{"compound": "amorphous In-Ga-Zn oxide (In:Ga:Zn = 3:1:1)", "system": "O atom (neighbours In at 2.08 Å (which has 5 O), In at 2.20 Å (6 O), In at 2.22 Å (5 O), In at 2.34 Å (5 O); 2.47 Å from the defect) at an O vacancy (charge +2; the missing O was bonded to 3 In and 1 Zn; nearest metals In at 2.2 Å, In at 2.4 Å, Zn at 2.7 Å, In at 2.7 Å and Zn at 2.9 Å), 1 eV broadening, energy scale calibrated to ZnO's measured peak", "method": "r2SCAN with half a core hole", "remark": "such values missed their lab check; a learned potential made the glass", "O K-edge XANES onset energy at σ = 0.25 Mb [eV]": 531.10, "absorption-weighted mean photon energy ⟨E⟩ at the O K edge from 528 to 548 eV [eV]": 538.34, "O K-edge XAS peak position (1st of 2 peaks) [eV]": 533.1, "energy of the 2nd of 2 maxima in the oxygen K-edge X-ray absorption spectrum [eV]": 540.5}
{"compound": "a-Ga-Zn-O (cation ratio Ga:Zn = 1:1)", "system": "O atom (neighbours Ga at 1.87 Å (which has 4 O), Ga at 1.89 Å (4 O), Ga at 1.91 Å (3 O); 2.98 Å from the defect) at an O vacancy (charge 0; the missing O was bonded to 1 Ga and 2 Zn; nearest metals Ga at 1.4 Å, Zn at 1.5 Å, Zn at 1.8 Å, Ga at 3.3 Å and Ga at 3.4 Å), broadened by 1 eV, energy scale aligned to the experimental peak of ZnO", "method": "r2SCAN with a full core hole", "remark": "such values missed their lab check; a learned potential made the glass", "O K-edge XANES onset energy at σ = 0.25 Mb [eV]": 532.70, "absorption-weighted mean photon energy ⟨E⟩ at the O K edge from 528 to 548 eV [eV]": 538.72, "energy of the sole O K-edge XANES peak [eV]": 537.5}
{"compound": "a-In-Zn-O (cation ratio In:Zn = 5:1)", "system": "O atom (neighbours Zn at 2.11 Å (which has 5 O), In at 2.14 Å (6 O), In at 2.16 Å (5 O), In at 2.23 Å (6 O)), defect-free quenched configuration #6, spectral broadening 1 eV, measured ZnO peak used as the energy calibration standard", "method": "r2SCAN with a full core hole", "remark": "such values missed their lab check; a learned potential made the glass", "O K-edge XANES onset energy at σ = 0.25 Mb [eV]": 531.51, "absorption-weighted mean photon energy ⟨E⟩ at the O K edge from 528 to 548 eV [eV]": 538.18, "O K-edge XAS peak position (1st of 3 peaks) [eV]": 533.5, "energy of the 2nd of 3 maxima in the oxygen K-edge X-ray absorption spectrum [eV]": 537.9, "O K-edge absorption peak energy (3rd of 3 peaks) [eV]": 543.4}
{"compound": "amorphous InGaZnO_x (In/Ga/Zn molar ratio 3/2/1)", "system": "O atom (neighbours In at 2.04 Å (which has 5 O), In at 2.07 Å (4 O), In at 2.25 Å (4 O); 3.54 Å from the defect) at an O vacancy (charge 0; the missing O was bonded to 2 In and 1 Ga; nearest metals In at 1.8 Å, In at 2.3 Å, Ga at 2.6 Å, Ga at 3.0 Å and Ga at 3.3 Å), broadened by 1 eV, energy scale aligned to the experimental peak of ZnO", "method": "r2SCAN with half a core hole", "remark": "such values missed their lab check; a learned potential made the glass; it may ionize in a larger cell", "O K-edge XANES onset energy at σ = 0.25 Mb [eV]": 530.38, "absorption-weighted mean photon energy ⟨E⟩ at the O K edge from 528 to 548 eV [eV]": 538.13, "O K-edge XAS peak position (1st of 4 peaks) [eV]": 532.7, "energy of the 2nd of 4 maxima in the oxygen K-edge X-ray absorption spectrum [eV]": 536.5, "O K-edge absorption peak energy (3rd of 4 peaks) [eV]": 543.8, "oxygen K-edge absorption peak energy (4th of 4 peaks) [eV]": 546.4}
{"compound": "low-density amorphous structure of InGaZnO4 at 5.24 grams per cubic centimetre", "system": "random O atom, in the absence of defects", "method": "r2SCAN with half a core hole", "remark": "such values missed their lab check; a learned potential made the glass", "average O K-edge XAS onset for the 4 atoms with 1 Ga and 2 Zn nearest neighbors (σ_abs = 0.25 Mb, 1 eV broadening, calibrated against the measured peak of ZnO) [eV]": 532.30, "average O K-edge XAS onset for the 3 atoms with 2 In and 1 Ga nearest neighbors (σ_abs = 0.25 Mb, 1 eV broadening, calibrated against the measured peak of ZnO) [eV]": 531.79, "average O K-edge XAS onset for the 7 atoms with 2 In and 2 Zn nearest neighbors (σ_abs = 0.25 Mb, 1 eV broadening, calibrated against the measured peak of ZnO) [eV]": 531.75, "average O K-edge XAS onset for the 6 atoms with 1 In and 2 Ga nearest neighbors (σ_abs = 0.25 Mb, 1 eV broadening, calibrated against the measured peak of ZnO) [eV]": 532.26, "mean O K-edge NEXAFS onset of the 13 sites having 1 In, 1 Ga and 1 Zn as bonded neighbours (threshold of 0.25 Mb, spectra broadened by 1 eV and calibrated to the experimental peak of ZnO) [eV]": 531.84, "mean O K-edge NEXAFS onset of the 3 sites having 1 In, 1 Ga and 2 Zn as bonded neighbours (threshold of 0.25 Mb, spectra broadened by 1 eV and calibrated to the experimental peak of ZnO) [eV]": 532.06}
{"compound": "a-In-Ga-O (cation ratio In:Ga = 1:5)", "system": "O atom (neighbours Ga at 1.82 Å (which has 5 O), Ga at 1.85 Å (5 O)), defect-free quenched configuration #5, spectral broadening 1 eV, measured ZnO peak used as the energy calibration standard", "method": "r2SCAN with a full core hole", "remark": "such values missed their lab check; a learned potential made the glass", "O K-edge XANES onset energy at σ = 0.25 Mb [eV]": 532.03, "absorption-weighted mean photon energy ⟨E⟩ at the O K edge from 528 to 548 eV [eV]": 538.75, "O K-edge XAS peak position (1st of 3 peaks) [eV]": 534.3, "energy of the 2nd of 3 maxima in the oxygen K-edge X-ray absorption spectrum [eV]": 539.0, "O K-edge absorption peak energy (3rd of 3 peaks) [eV]": 545.2}
{"compound": "a-Ga-Zn-O (cation ratio Ga:Zn = 1:5)", "system": "O atom (neighbours Zn at 1.88 Å (which has 4 O), Zn at 1.95 Å (4 O), Zn at 1.97 Å (4 O), Zn at 2.34 Å (5 O)), defect-free quenched configuration #2, spectral broadening 1 eV, measured ZnO peak used as the energy calibration standard", "method": "r2SCAN with half a core hole", "remark": "such values missed their lab check; a learned potential made the glass", "O K-edge XANES onset energy at σ = 0.25 Mb [eV]": 531.88, "absorption-weighted mean photon energy ⟨E⟩ at the O K edge from 528 to 548 eV [eV]": 538.64, "O K-edge XAS peak position (1st of 3 peaks) [eV]": 534.9, "energy of the 2nd of 3 maxima in the oxygen K-edge X-ray absorption spectrum [eV]": 536.7, "O K-edge absorption peak energy (3rd of 3 peaks) [eV]": 544.0}
{"compound": "amorphous InGaZnO_x (In/Ga/Zn molar ratio 3/1/2)", "system": "O atom (neighbours Zn at 1.98 Å (which has 4 O), Zn at 2.04 Å (4 O), In at 2.18 Å (5 O), In at 2.26 Å (5 O); 2.41 Å from the defect) at an O vacancy (charge +2; the missing O was bonded to 2 In and 1 Zn; nearest metals Zn at 2.2 Å, In at 2.6 Å, In at 2.6 Å, Zn at 2.9 Å and In at 3.1 Å), broadened by 1 eV, energy scale aligned to the experimental peak of ZnO", "method": "r2SCAN with a full core hole", "remark": "such values missed their lab check; a learned potential made the glass", "O K-edge XANES onset energy at σ = 0.25 Mb [eV]": 531.93, "absorption-weighted mean photon energy ⟨E⟩ at the O K edge from 528 to 548 eV [eV]": 538.20, "O K-edge XAS peak position (1st of 2 peaks) [eV]": 534.8, "energy of the 2nd of 2 maxima in the oxygen K-edge X-ray absorption spectrum [eV]": 546.9}
{"compound": "a-In-Ga-O (cation ratio In:Ga = 1:2)", "system": "O atom (neighbours Ga at 1.80 Å (which has 4 O), In at 2.02 Å (6 O), In at 2.22 Å (7 O)), defect-free quenched configuration #7, spectral broadening 1 eV, measured ZnO peak used as the energy calibration standard", "method": "r2SCAN with half a core hole", "remark": "such values missed their lab check; a learned potential made the glass", "O K-edge XANES onset energy at σ = 0.25 Mb [eV]": 531.79, "absorption-weighted mean photon energy ⟨E⟩ at the O K edge from 528 to 548 eV [eV]": 539.03, "O K-edge XAS peak position (1st of 4 peaks) [eV]": 533.3, "energy of the 2nd of 4 maxima in the oxygen K-edge X-ray absorption spectrum [eV]": 535.3, "O K-edge absorption peak energy (3rd of 4 peaks) [eV]": 541.0, "oxygen K-edge absorption peak energy (4th of 4 peaks) [eV]": 546.9}
{"compound": "a-In-Ga-O (cation ratio In:Ga = 1:1)", "system": "O atom (neighbours Ga at 1.83 Å (which has 4 O), Ga at 1.92 Å (4 O), Ga at 1.96 Å (3 O); 3.3 Å from the defect) at an O vacancy (charge 0; the missing O was bonded to 3 In and 1 Ga; nearest metals Ga at 1.6 Å, In at 2.1 Å, In at 2.6 Å, In at 2.6 Å and Ga at 3.6 Å), broadened by 1 eV, energy scale aligned to the experimental peak of ZnO", "method": "r2SCAN with a full core hole", "remark": "such values missed their lab check; a learned potential made the glass", "O K-edge XANES onset energy at σ = 0.25 Mb [eV]": 532.66, "absorption-weighted mean photon energy ⟨E⟩ at the O K edge from 528 to 548 eV [eV]": 538.57, "O K-edge XAS peak position (1st of 2 peaks) [eV]": 534.5, "energy of the 2nd of 2 maxima in the oxygen K-edge X-ray absorption spectrum [eV]": 537.4}
{"compound": "amorphous InGaZnO_x (In/Ga/Zn molar ratio 2/3/1)", "system": "O atom (neighbours Ga at 1.94 Å (which has 5 O), Ga at 2.06 Å (5 O), In at 2.23 Å (5 O), In at 2.37 Å (6 O)), defect-free quenched configuration #8, spectral broadening 1 eV, measured ZnO peak used as the energy calibration standard", "method": "r2SCAN with a full core hole", "remark": "such values missed their lab check; a learned potential made the glass", "O K-edge XANES onset energy at σ = 0.25 Mb [eV]": 532.12, "absorption-weighted mean photon energy ⟨E⟩ at the O K edge from 528 to 548 eV [eV]": 538.50, "O K-edge XAS peak position (1st of 4 peaks) [eV]": 533.9, "energy of the 2nd of 4 maxima in the oxygen K-edge X-ray absorption spectrum [eV]": 536.5, "O K-edge absorption peak energy (3rd of 4 peaks) [eV]": 540.6, "oxygen K-edge absorption peak energy (4th of 4 peaks) [eV]": 544.7}
{"compound": "a-In-Zn-O (cation ratio In:Zn = 1:1)", "system": "O atom (neighbours Zn at 2.04 Å (which has 4 O), Zn at 2.05 Å (4 O), Zn at 2.07 Å (4 O), In at 2.07 Å (4 O); 2.31 Å from the defect) at an O vacancy (charge +2; the missing O was bonded to 2 In and 2 Zn; nearest metals In at 2.1 Å, In at 2.2 Å, Zn at 2.4 Å, Zn at 2.7 Å and Zn at 3.3 Å), broadened by 1 eV, energy scale aligned to the experimental peak of ZnO", "method": "r2SCAN with a full core hole", "remark": "such values missed their lab check; a learned potential made the glass", "O K-edge XANES onset energy at σ = 0.25 Mb [eV]": 530.84, "absorption-weighted mean photon energy ⟨E⟩ at the O K edge from 528 to 548 eV [eV]": 538.34, "O K-edge XAS peak position (1st of 2 peaks) [eV]": 535.6, "energy of the 2nd of 2 maxima in the oxygen K-edge X-ray absorption spectrum [eV]": 544.1}
{"compound": "amorphous InGaZnO_x (In/Ga/Zn molar ratio 2/1/1)", "system": "O atom (neighbours Ga at 1.84 Å (which has 4 O), Ga at 1.90 Å (4 O), In at 2.14 Å (5 O); 2.1 Å from the defect) at an O vacancy (charge +2; the missing O was bonded to 1 In, 2 Ga and 1 Zn; nearest metals In at 1.9 Å, Ga at 2.2 Å, Zn at 2.2 Å, Ga at 2.3 Å and Zn at 2.9 Å), broadened by 1 eV, energy scale aligned to the experimental peak of ZnO", "method": "r2SCAN with half a core hole", "remark": "such values missed their lab check; a learned potential made the glass", "O K-edge XANES onset energy at σ = 0.25 Mb [eV]": 531.53, "absorption-weighted mean photon energy ⟨E⟩ at the O K edge from 528 to 548 eV [eV]": 539.06, "O K-edge XAS peak position (1st of 3 peaks) [eV]": 532.4, "energy of the 2nd of 3 maxima in the oxygen K-edge X-ray absorption spectrum [eV]": 535.0, "O K-edge absorption peak energy (3rd of 3 peaks) [eV]": 539.3}
{"compound": "amorphous InGaZnO_x (In/Ga/Zn molar ratio 2/1/3)", "system": "O atom (neighbours Zn at 1.94 Å (which has 4 O), In at 2.04 Å (5 O), In at 2.05 Å (5 O); 3.08 Å from the defect) at an O vacancy (charge 0; the missing O was bonded to 2 In and 1 Zn; nearest metals Zn at 1.7 Å, In at 1.9 Å, In at 2.1 Å, In at 3.3 Å and Zn at 3.5 Å), broadened by 1 eV, energy scale aligned to the experimental peak of ZnO", "method": "r2SCAN with half a core hole", "remark": "such values missed their lab check; a learned potential made the glass; it may ionize in a larger cell", "O K-edge XANES onset energy at σ = 0.25 Mb [eV]": 530.71, "absorption-weighted mean photon energy ⟨E⟩ at the O K edge from 528 to 548 eV [eV]": 538.69, "O K-edge XAS peak position (1st of 3 peaks) [eV]": 533.0, "energy of the 2nd of 3 maxima in the oxygen K-edge X-ray absorption spectrum [eV]": 536.2, "O K-edge absorption peak energy (3rd of 3 peaks) [eV]": 539.5}
{"compound": "a-In-Ga-O (cation ratio In:Ga = 2:1)", "system": "O atom (of a hydroxyl; neighbours In at 2.23 Å (which has 6 O), In at 2.26 Å (5 O); H at 0.971 Å; 0.97 Å from the defect) at interstitial H (charge +1; as a hydroxyl; nearest metals In at 2.6 Å, In at 2.6 Å, In at 2.8 Å, Ga at 2.8 Å and Ga at 3.0 Å), broadened by 1 eV, energy scale aligned to the experimental peak of ZnO", "method": "LAK with a full core hole on r2SCAN geometries", "remark": "such values missed their lab check; a learned potential made the glass", "O K-edge XANES onset energy at σ = 0.25 Mb [eV]": 532.77, "absorption-weighted mean photon energy ⟨E⟩ at the O K edge from 528 to 548 eV [eV]": 538.78, "O K-edge XAS peak position (1st of 3 peaks) [eV]": 535.2, "energy of the 2nd of 3 maxima in the oxygen K-edge X-ray absorption spectrum [eV]": 538.8, "O K-edge absorption peak energy (3rd of 3 peaks) [eV]": 546.2}
{"compound": "amorphous In-Ga-Zn oxide (In:Ga:Zn = 1:2:1)", "system": "O atom (neighbours Ga at 1.85 Å (which has 4 O), Zn at 1.96 Å (4 O), In at 2.21 Å (6 O)), defect-free, quenched sample 7, 1 eV broadening, energy scale calibrated to ZnO's measured peak", "method": "r2SCAN with a full core hole", "remark": "such values missed their lab check; a learned potential made the glass", "O K-edge XANES onset energy at σ = 0.25 Mb [eV]": 532.20, "absorption-weighted mean photon energy ⟨E⟩ at the O K edge from 528 to 548 eV [eV]": 538.14, "O K-edge XAS peak position (1st of 2 peaks) [eV]": 534.5, "energy of the 2nd of 2 maxima in the oxygen K-edge X-ray absorption spectrum [eV]": 536.9}
{"compound": "amorphous In-Ga-Zn oxide (In:Ga:Zn = 1:4:1)", "system": "O atom (of a hydroxyl; neighbours Zn at 1.90 Å (which has 4 O), Zn at 1.95 Å (4 O), Ga at 2.26 Å (5 O); H at 1.005 Å; 1.01 Å from the defect) at interstitial H (charge +1; as a hydroxyl; nearest metals Ga at 2.3 Å, Zn at 2.4 Å, Zn at 2.4 Å, Ga at 2.7 Å and Ga at 3.0 Å), 1 eV broadening, energy scale calibrated to ZnO's measured peak", "method": "LAK with a full core hole on r2SCAN geometries", "remark": "such values missed their lab check; a learned potential made the glass", "O K-edge XANES onset energy at σ = 0.25 Mb [eV]": 533.80, "absorption-weighted mean photon energy ⟨E⟩ at the O K edge from 528 to 548 eV [eV]": 539.93, "O K-edge XAS peak position (1st of 4 peaks) [eV]": 536.2, "energy of the 2nd of 4 maxima in the oxygen K-edge X-ray absorption spectrum [eV]": 538.6, "O K-edge absorption peak energy (3rd of 4 peaks) [eV]": 540.3, "oxygen K-edge absorption peak energy (4th of 4 peaks) [eV]": 545.6}
{"compound": "a-Ga-Zn-O (cation ratio Ga:Zn = 2:1)", "system": "O atom (neighbours Ga at 1.84 Å (which has 4 O), Ga at 1.84 Å (4 O), Zn at 2.05 Å (4 O); 2.13 Å from the defect) at an O vacancy (charge +2; the missing O was bonded to 1 Ga and 2 Zn; nearest metals Ga at 1.9 Å, Zn at 2.9 Å, Ga at 2.9 Å, Zn at 3.0 Å and Zn at 3.1 Å), broadened by 1 eV, energy scale aligned to the experimental peak of ZnO", "method": "r2SCAN with half a core hole", "remark": "such values missed their lab check; a learned potential made the glass", "O K-edge XANES onset energy at σ = 0.25 Mb [eV]": 532.39, "absorption-weighted mean photon energy ⟨E⟩ at the O K edge from 528 to 548 eV [eV]": 539.26, "O K-edge XAS peak position (1st of 3 peaks) [eV]": 534.0, "energy of the 2nd of 3 maxima in the oxygen K-edge X-ray absorption spectrum [eV]": 536.6, "O K-edge absorption peak energy (3rd of 3 peaks) [eV]": 542.1}
{"compound": "a-Ga-Zn-O (cation ratio Ga:Zn = 1:2)", "system": "O atom (neighbours Zn at 1.86 Å (which has 2 O), Zn at 1.90 Å (4 O), Zn at 2.05 Å (4 O), Zn at 2.10 Å (4 O); 2.67 Å from the defect) at an O vacancy (charge 0; the missing O was bonded to 1 Ga and 3 Zn; nearest metals Zn at 1.4 Å, Ga at 1.7 Å, Zn at 2.5 Å, Zn at 2.7 Å and Zn at 2.8 Å), broadened by 1 eV, energy scale aligned to the experimental peak of ZnO", "method": "LAK with a full core hole on r2SCAN geometries", "remark": "such values missed their lab check; a learned potential made the glass", "O K-edge XANES onset energy at σ = 0.25 Mb [eV]": 531.77, "absorption-weighted mean photon energy ⟨E⟩ at the O K edge from 528 to 548 eV [eV]": 538.65, "O K-edge XAS peak position (1st of 3 peaks) [eV]": 534.5, "energy of the 2nd of 3 maxima in the oxygen K-edge X-ray absorption spectrum [eV]": 536.5, "O K-edge absorption peak energy (3rd of 3 peaks) [eV]": 545.1}
{"compound": "amorphous InGaZnO_x (In/Ga/Zn molar ratio 10/1/1)", "system": "O atom (of a hydroxyl; neighbours Zn at 1.93 Å (which has 5 O), In at 2.08 Å (6 O); H at 0.996 Å; 1.0 Å from the defect) at interstitial H (charge +1; as a hydroxyl; nearest metals In at 2.6 Å, In at 2.6 Å, Zn at 2.7 Å, In at 2.8 Å and In at 3.3 Å), broadened by 1 eV, energy scale aligned to the experimental peak of ZnO", "method": "LAK with a full core hole on r2SCAN geometries", "remark": "such values missed their lab check; a learned potential made the glass", "O K-edge XANES onset energy at σ = 0.25 Mb [eV]": 532.96, "absorption-weighted mean photon energy ⟨E⟩ at the O K edge from 528 to 548 eV [eV]": 539.90, "O K-edge XAS peak position (1st of 3 peaks) [eV]": 535.8, "energy of the 2nd of 3 maxima in the oxygen K-edge X-ray absorption spectrum [eV]": 538.7, "O K-edge absorption peak energy (3rd of 3 peaks) [eV]": 541.6}
{"compound": "amorphous In-Zn oxide (In:Zn = 1:5)", "system": "O atom (neighbours Zn at 2.04 Å (which has 4 O), Zn at 2.06 Å (4 O), Zn at 2.07 Å (4 O), In at 2.36 Å (6 O), In at 2.52 Å (6 O)), defect-free, quenched sample 5, 1 eV broadening, energy scale calibrated to ZnO's measured peak", "method": "r2SCAN with half a core hole", "remark": "such values missed their lab check; a learned potential made the glass", "O K-edge XANES onset energy at σ = 0.25 Mb [eV]": 531.48, "absorption-weighted mean photon energy ⟨E⟩ at the O K edge from 528 to 548 eV [eV]": 538.20, "O K-edge XAS peak position (1st of 2 peaks) [eV]": 533.3, "energy of the 2nd of 2 maxima in the oxygen K-edge X-ray absorption spectrum [eV]": 537.8}
{"compound": "a-In-Zn-O (cation ratio In:Zn = 2:1)", "system": "O atom (neighbours Zn at 1.97 Å (which has 4 O), In at 2.05 Å (6 O), In at 2.15 Å (5 O), Zn at 2.30 Å (5 O)), defect-free quenched configuration #1, spectral broadening 1 eV, measured ZnO peak used as the energy calibration standard", "method": "LAK with a full core hole on r2SCAN geometries", "remark": "such values missed their lab check; a learned potential made the glass", "O K-edge XANES onset energy at σ = 0.25 Mb [eV]": 531.58, "absorption-weighted mean photon energy ⟨E⟩ at the O K edge from 528 to 548 eV [eV]": 538.19, "O K-edge XAS peak position (1st of 3 peaks) [eV]": 533.4, "energy of the 2nd of 3 maxima in the oxygen K-edge X-ray absorption spectrum [eV]": 537.2, "O K-edge absorption peak energy (3rd of 3 peaks) [eV]": 539.3}
{"compound": "a-Ga-Zn-O (cation ratio Ga:Zn = 5:1)", "system": "O atom (neighbours Ga at 1.82 Å (which has 4 O), Ga at 1.84 Å (4 O), Ga at 1.98 Å (5 O)), defect-free quenched configuration #1, spectral broadening 1 eV, measured ZnO peak used as the energy calibration standard", "method": "LAK with a full core hole on r2SCAN geometries", "remark": "such values missed their lab check; a learned potential made the glass", "O K-edge XANES onset energy at σ = 0.25 Mb [eV]": 532.88, "absorption-weighted mean photon energy ⟨E⟩ at the O K edge from 528 to 548 eV [eV]": 539.06, "O K-edge XAS peak position (1st of 4 peaks) [eV]": 534.4, "energy of the 2nd of 4 maxima in the oxygen K-edge X-ray absorption spectrum [eV]": 536.1, "O K-edge absorption peak energy (3rd of 4 peaks) [eV]": 537.6, "oxygen K-edge absorption peak energy (4th of 4 peaks) [eV]": 541.2}